Calculated properties

Q: What does r2SCAN+rVV10 give for the reaction Si-O + HCl → Si-Cl + H-O of one molecule with one Si-O bond in amorphous SiOₓ with x = 1.75 (modelled as Si40O70) (at one 1.64 Å bond picked for a low product, with the attacked Si bonded to 3 O and 1 Si, and the leaving O to 2 Si at an angle of 139° to the bond, at the transition state) (remark: the glass is a bond-switching model)?
A: The distance of the departing oxygen atom from the attacked silicon atom is 1.88 Å, the distance from the molecule-derived Cl to the attacked Si site is 2.66 Å, the interatomic distance between the reacting molecule's Cl and the migrating H is 1.68 Å and the O···H distance (leaving atom to transferred atom) is 1.07 Å.

Q: What does r2SCAN+rVV10 give for the reaction Si-O + HCl → Si-Cl + H-O of one molecule with one Si-O bond in amorphous MgSiO3 (at one 1.57 Å bond picked for a low transition state, with the attacked Si bonded to 4 O, and the leaving O to 1 Si and 1 Mg at an angle of 117° to the bond, in the product) (remark: a learned potential made the glass; other bonds change too; the molecule splits at another bond first; the attacked bond doesn't fully break)?
A: The distance of the departing oxygen atom from the attacked silicon atom is 1.72 Å, the distance from the molecule-derived Cl to the attacked Si site is 2.19 Å, the interatomic distance between the reacting molecule's Cl and the migrating H is 2.35 Å and the O···H distance (leaving atom to transferred atom) is 0.98 Å.